compound  space group  case  theory  remark  result
ordered Hg₀.₇₅Cd₀.₂₅Se  Pmn2₁  holes  r²SCAN with spin–orbit coupling  The undoped crystal's own electrons and holes change the coefficient by 10 μV/K or more up to 10¹⁹ per cm³ at 300 K, up to 10²⁰ at 600 K and up to 10²⁰ at 900 K, and the second set's often at heavier doping and lower temperature too. Those values, of which some even have their sign reversed, hang on the gap, and on giving electrons and holes the same relaxation time. r2SCAN can close a real gap. HSE06 gives these bands a gap of 0.21 eV  highest power factor normalised by the relaxation time at room temperature with a Seebeck coefficient of magnitude no less than 100 microvolts per K 4.3 ×10¹⁰ W/(m K² s); highest power factor normalised by the relaxation time at 600 K with a Seebeck coefficient of magnitude no less than 100 microvolts per K 18 ×10¹⁰ W/(m K² s)
ordered PbZr₀.₅Ti₀.₅O₃  R3m  electrons  r²SCAN with spin–orbit coupling  -  maximum PF/τ at room temperature 20 ×10¹⁰ W/(m K² s); maximum PF/τ at 600 K 44 ×10¹⁰ W/(m K² s); maximum PF/τ at 900 K 55 ×10¹⁰ W/(m K² s)
AgInTeSe  Cc  holes  HSE06 with spin–orbit coupling  -  maximum PF/τ at room temperature 5.2 ×10¹⁰ W/(m K² s); maximum PF/τ at 600 K 18 ×10¹⁰ W/(m K² s); maximum PF/τ at 900 K 32 ×10¹⁰ W/(m K² s)
Li₁₆Ta₂ON₈  R3̄  electrons  r²SCAN with spin–orbit coupling  -  maximum PF/τ at room temperature 12 ×10¹⁰ W/(m K² s); maximum PF/τ at 600 K 27 ×10¹⁰ W/(m K² s); maximum PF/τ at 900 K 37 ×10¹⁰ W/(m K² s)